First-principles data

MgAuF5 (#2), Fe_Mg defect, 1-in-4 replacement
functional: r2SCAN+rVV10
M_tot per cell: 4 μ_B
largest local spin magnetic moment μ_spin: 4.072 μ_B

BiBr (#2), Pb_Bi defect (site 1 of 4), 1-in-16 replacement
functional: r2SCAN+D3(BJ)
M_tot per cell: 1 μ_B
largest local spin magnetic moment μ_spin: 0.327 μ_B

davemaoite (CaSiO3) (#221), Ti_Ca defect, 1-in-8 replacement
functional: r2SCAN+D3(BJ)
M_tot per cell: 2 μ_B
largest local spin magnetic moment μ_spin: 1.701 μ_B

Ba3SrNb2O9 (#164), H_O defect (6-fold site), 1-in-18 replacement
functional: optB88-vdW
remark: doubtful
M_tot per cell: 0.498 μ_B
largest local spin magnetic moment μ_spin: 0.152 μ_B

Sr3Ta2O8 (#166), V_Sr[0] defect (4-fold site), 52-atom host supercell
functional: PBEsol
M_tot per cell: 2 μ_B

Na4NpO5 (I4/m), Cl substituting for O (6-fold site), 1 in 20
functional: PBEsol
M_tot per cell: 5 μ_B
largest local spin magnetic moment μ_spin: 1.152 μ_B

Cd5Zn2S6Se (#160), V_Zn[0] defect (next to 1 S and 3 Se), 42-atom host supercell
functional: r2SCAN
remark: doubtful: the moment doesn't fit the electron count, so bands are partly filled on this k-mesh
M_tot per cell: 1.75 μ_B
largest local spin magnetic moment μ_spin: 0.279 μ_B

MnGa2S3Te (#1), Zn_Ga defect (site 1 of 2), 1-in-10 replacement
functional: PBEsol
M_tot per cell: 24 μ_B
largest local spin magnetic moment μ_spin: 4.023 μ_B

H2ZnSO5 (C2/c), neutral Zn-on-S antisite, 36-atom cell
functional: r2SCAN
M_tot per cell: 4 μ_B
largest local spin magnetic moment μ_spin: 0.842 μ_B

Ba6Sr2Pd (#225), N_i[0] defect, 36-atom host supercell
functional: r2SCAN
remark: doubtful: the moment doesn't fit the electron count, so bands are partly filled on this k-mesh
M_tot per cell: 2.263 μ_B
largest local spin magnetic moment μ_spin: 0.038 μ_B

Ca3V2O8 (#12), Pd_Ca defect (site 1 of 2), 1-in-12 replacement
functional: PBEsol
M_tot per cell: 2 μ_B
largest local spin magnetic moment μ_spin: 1.203 μ_B

LuAlO3 (Imma), neutral Li interstitial, 40-atom cell
functional: HLE17
M_tot per cell: 1 μ_B
largest local spin magnetic moment μ_spin: 0.563 μ_B

sanmartinite (ZnWO4), As_O defect (2-fold site), 1-in-16 replacement
functional: WC
M_tot per cell: 1 μ_B
largest local spin magnetic moment μ_spin: 0.575 μ_B

SrInP (#156), V_P[0] defect, 27-atom host supercell
functional: r2SCAN
remark: doubtful
M_tot per cell: 0.250 μ_B
largest local spin magnetic moment μ_spin: 0.012 μ_B

In3PAs2 (#6), Fe_In defect (site 3 of 6), 16.7% Fe-doped
functional: PBEsol+U
remark: doubtful: the moment doesn't fit the electron count, so bands are partly filled on this k-mesh
M_tot per cell: 3.833 μ_B
largest local spin magnetic moment μ_spin: 3.625 μ_B

scheelite-type SrMoO4, Sn_Mo defect, 1-in-4 replacement
functional: HLE17
M_tot per cell: 1.998 μ_B
largest local spin magnetic moment μ_spin: 0.758 μ_B